Compound  Space group  System  observed  Theory  Computed band gap [eV]
tetrafluoromethane  C2/c  -  -  vdW-DF-C09  10.15
PbH₄  C2/c  under an applied pressure of 2 GPa  -  HSE06+D3  4.68
B₅AlN₄P₂  R3  +1% equibiaxial strain in (0001), other strain components zero  -  GFN1-xTB (tight binding)  1.40
iridium diboride  Pmmn  under an applied pressure of 20 GPa  -  r2SCAN  0.00
In₃LaMg₄  P4/mmm  -  -  vdW-DF-C09  0.00
Bi₃Ca₇O₂  I4/mmm  +1.6% biaxial strain parallel to (001)  -  HSEsol  0.00
NbHf₂S₅Te  Cm  ε = -1.5% along [100], all other strain components zero  -  r2SCAN+D3(BJ)  0.00
chalcopyrite CdSiAs2  I-42d  -2.25% biaxial strain in the (100) plane, other dimensions held  unstrained CdSiAs2 (chalcopyrite, I-42d): band gap = 1.55 eV (at Γ)  HSE06  1.67
WTa₆  C2/m  +4.5% equibiaxial strain in (010), other strain components zero  -  r2SCAN  0.00
TaHfTiSe₆  P3m1  -  -  HISS  0.00
ZnPbTe₂  R3m  -  -  DD-r2SCANH  1.36
Fr2AsOF5  I4mm  -2.4% uniaxial strain along [110], other dimensions held  -  r2SCAN  4.00